* InAu2Sb (11-20) (No. 187), 6.5 Å thick film: sX-LDA computed band gap 0.00 eV
* AlSnS2 (R-3m): SCAN+rVV10 computed band gap 0.00 eV
* Pt2PdNi3 (P3m1), (11-20) surface, 8.0 Å film: PBEsol computed band gap 0.00 eV
* SrMg5Se6 (C2/m): GW (G₀W₀@HSE06) computed band gap 3.65 eV